{"compound": "VNi2Ga", "space_group": "I4/mmm", "system": "(100) surface, 5.9 Å film", "method": "LDA", "density of states N(E) averaged over approximately EF ± 0.2 eV [states/eV per atom]": 1.082}
{"compound": "Cs2In2As2S", "system": "(110) film, about 12 Å thick (on the ordered crystal's own axes), with Rb for the outermost Cs", "method": "SCAN+rVV10", "calculated smallest direct gap [eV]": 1.415}
{"compound": "CrFe2Pd8", "space_group": "No. 12", "method": "PET-OMat-S (machine-learned potential)", "remark": "not the ground state; without LO-TO splitting", "highest optical phonon frequency at Γ [cm^-1]": 209}
{"compound": "Pt4Pd4Bi", "space_group": "I4/mmm", "system": "(100) surface, 8.5 Å film", "method": "PBEsol", "γ_surf [J m⁻²]": 1.8}
{"compound": "CaLa2Cu4Si4", "space_group": "No. 71", "system": "V_La⁰, supercell size: 33 atoms", "method": "PBEsol", "density of states N(E) averaged over approximately EF ± 0.4 eV [states/eV per atom]": 0.480}
{"compound": "MgTi2O4 spinel", "space_group": "No. 227", "system": "Ni_Ti, dopant: Ni, 25%", "method": "v2-sregTM", "largest single-site spin moment (m_max) [Bohr magnetons]": 1.566}
{"compound": "ScPdCu2Ni2", "space_group": "Imm2", "method": "LDA", "remark": "doubtful: it includes the strain energy of another functional's geometry", "ΔHf [eV per atom]": -0.4}
{"compound": "InGaAl2S4Se2", "space_group": "No. 8", "method": "MACE-MPA-0+D3(BJ) (machine-learned potential)", "ΔHf [eV per atom]": -0.8}
{"compound": "BaSrSbCl", "space_group": "No. 160", "method": "r2SCAN", "average volume per atom [Å³/atom]": 38}
{"compound": "CsYHgSe3", "space_group": "Cmcm", "system": "(110) surface, 12.2 Å film", "method": "PBEsol", "electron affinity χ [eV]": 3.3}
{"compound": "Ca2Cu4Si3P", "space_group": "No. 99", "system": "Cu_Si⁰ (site 3 of 3), supercell size: 40 atoms", "method": "LDA", "density of states N(E) averaged over approximately EF ± 0.4 eV [states/eV per atom]": 0.278}
{"compound": "HfTi2N3", "space_group": "No. 129", "system": "V_N⁰ (next to 1 Hf and 5 Ti), supercell size: 48 atoms", "method": "r2SCAN", "average nearest-neighbor outward relaxation at the defect site [angstrom]": 0.061, "displacement d_max of the most displaced host atom [angstrom]": 0.105}
{"compound": "Sc3Rh2Pt", "space_group": "No. 123", "system": "Ti_Sc (next to 4 Pt and 4 Rh), dopant: Ti, 16.7%", "method": "PBEsol", "density of states N(E) averaged over approximately EF ± 0.4 eV [states/eV per atom]": 0.723}
{"compound": "Ti3AlC", "space_group": "No. 166", "system": "Cl_C, 1/7 substitution", "method": "HSE06", "substitution energy E_sub [eV]": 3.2}
{"compound": "La2Zn2Al3", "space_group": "No. 63", "method": "HSE06", "ΔHf [eV per atom]": -0.5}
{"compound": "Ba4As2S", "space_group": "No. 227", "method": "r2SCAN", "electron effective mass [m_0]": 0.42}
{"compound": "Hf5Co4Zn", "space_group": "No. 123", "method": "PBEsol", "elastic tensor component C13 [GPa]": 121.8, "elastic tensor component C33 [GPa]": 183.2, "elastic tensor component C44 [GPa]": 55.34, "largest single-site spin moment (m_max) [Bohr magnetons]": 0.880, "Poisson's ratio (Voigt–Reuss–Hill average)": 0.351, "polycrystalline longitudinal sound velocity [km/s]": 4.173}
{"compound": "Mg2CdHgSe4", "space_group": "I-42m", "method": "PBEsol+D3(BJ)", "remark": "doubtful: it includes the strain energy of another functional's geometry", "ΔHf [eV per atom]": -0.7}
{"compound": "CaPtAs", "space_group": "No. 187", "system": "V_Ca⁰ (site 2 of 2), 36-atom simulation cell, with respect to the elemental phases", "method": "r2SCAN", "remark": "doubtful", "energy of formation [eV]": 4.2}
{"compound": "Nb4O5", "space_group": "P42/nmc", "system": "C substituting for O (site 2 of 2), 1 in 20", "method": "r2SCAN", "density of states N(E) averaged over approximately EF ± 0.4 eV [states/eV per atom]": 0.361}
{"compound": "Ag8InGa2", "space_group": "Cm", "method": "PBEsol", "density of states N(E) averaged over approximately EF ± 0.4 eV [states/eV per atom]": 0.280, "ΔE_mix vs. C2/m Ag8In3 and C2/m Ag8Ga3 [meV/atom]": 4.039}
{"compound": "AgIn8", "space_group": "No. 139", "system": "(100) slab, thickness t = 9.8 Å", "method": "r2SCAN", "mean nearest-neighbour distance [angstrom]": 3.060, "z_max − z_min of the slab's atomic positions [angstrom]": 8.041, "closest atom–atom distance [angstrom]": 2.996}
{"compound": "La5Sn3Br", "space_group": "No. 193", "system": "V_Br⁰, supercell size: 36 atoms", "method": "PBEsol", "density of states N(E) averaged over approximately EF ± 0.4 eV [states/eV per atom]": 0.946}
{"compound": "Ti6WAl5", "space_group": "Cmmm", "system": "(010) surface, 6.2 Å film", "method": "PBEsol", "workfunction [eV]": 4.4}
{"compound": "Ga7P6As", "space_group": "R3m", "system": "Ge substituting for Ga (site 6 of 7), 1 in 21", "method": "HSE12", "calculated widest band gap in the vicinity of the Fermi level [eV]": 1.604, "calculated E_LUMO − E_HOMO [eV]": 0.000}
{"compound": "NbWMo4", "space_group": "No. 35", "system": "(010) slab, thickness t = 8.9 Å", "method": "HSE12s+SOC", "calculated energy band gap [eV]": 0.0}
{"compound": "Hf2VN3", "space_group": "No. 164", "system": "(10-10) slab, thickness t = 8.1 Å", "method": "HSE06", "remark": "doubtful", "calculated energy band gap [eV]": 0.0}
{"compound": "Sc5Al3", "space_group": "No. 123", "system": "(110) slab, thickness t = 6.6 Å", "method": "LDA", "remark": "doubtful: it includes the strain energy of another functional's geometry", "γ_surf [J m⁻²]": 1.6}
{"compound": "AlN", "space_group": "F-43m", "system": "Sb substituting for Al, 1 in 27", "method": "MACE-MPA-0 (machine-learned potential)", "substitution energy E_sub [eV]": 5.4}
{"compound": "Ga2ScAlO6", "space_group": "No. 146", "method": "MACE-MPA-0 (machine-learned potential)", "transverse wave speed cT in a polycrystalline solid [km/s]": 4.113, "Debye temperature derived from elastic moduli [K]": 632.2}
{"compound": "CsAcS2", "space_group": "No. 160", "system": "(11-20) slab, thickness t = 8.8 Å", "method": "HISS+SOC", "calculated energy band gap [eV]": 3.5}
{"compound": "TiGeO4", "space_group": "No. 14", "method": "r2SCAN", "a-axis lattice constant [angstrom]": 5.383, "lattice constant b [angstrom]": 4.493, "unit-cell edge length c [angstrom]": 5.357, "theoretical density [g/cm3]": 5.154, "mean nearest-neighbour distance [angstrom]": 1.898, "β angle of the conventional unit cell [deg]": 113.4}